DFT results

BLYP predicts that Ge4 Mo2 Si4 Ta1 W1 (Imm2) (remark: doubtful: it includes the strain energy of another functional's geometry) has an energy of mixing ΔE_mix (reference states: WMoGe2Si2 and TaMoGe2Si2, both in space group Amm2) of 2.051 meV atom⁻¹.